First-principles data

AgAl3 (space group R-3m), (010) surface, 4.3 Å film; DFT (r2SCAN) (remark: doubtful: it includes the strain energy of another functional's geometry); surface energy: 1.05 J/m2
MgSnN2 (space group R3m), (11-20) surface, 8.4 Å film; DFT-PBE (remark: doubtful: it includes the strain energy of another functional's geometry); surface energy: 1.42 J/m2
Mo2WSi6 (space group C222), (001) surface plane, 19.9 Å film; MS2 (remark: doubtful: it includes the strain energy of another functional's geometry); surface energy: 2.20 J/m2
wurtzite GaAs, (11-20) surface plane, 6.0 Å film; DFT-PBEsol; surface energy: 0.65 J/m2; vs observed: GaAs (F-43m): surface energy = 0.87 J/m² ((110) face, fracture energy, fracture experiments)
wurtzite CdTe (space group P63mc), (10-10) surface, 16.2 Å film; r2SCAN+D4; surface energy: 0.31 J/m2
CoPtFeMn (space group P4mm), (110) surface plane, 4.1 Å film; DFT-PBE; surface energy: 1.81 J/m2
CaC2-type LaC2, (001) surface plane, 9.8 Å film; PET-OMat-S (machine-learned potential); surface energy: 0.88 J/m2
CsTlClI (space group P4mm), (110) surface, 3.4 Å film; r2SCAN+D3(BJ) (remark: doubtful: it includes the strain energy of another functional's geometry); surface energy: 0.15 J/m2
ScInN2 (space group Cmmm), (010) surface, 18.3 Å film; PET-OMAD-S (machine-learned potential); surface energy: 1.08 J/m2
ordered Mg0.75Zn0.25O (space group P4/mmm), (110) surface plane, 10.6 Å film; DFT-PBE (remark: doubtful: it includes the strain energy of another functional's geometry); surface energy: 0.90 J/m2
VWSi4 (space group Cmmm), (010) surface, 7.8 Å film; DFT-PBE (remark: doubtful: it includes the strain energy of another functional's geometry); surface energy: 2.32 J/m2
RhB (space group P63/mmc), (10-10) surface, 11.6 Å film; PET-OMat-S (machine-learned potential); surface energy: 2.22 J/m2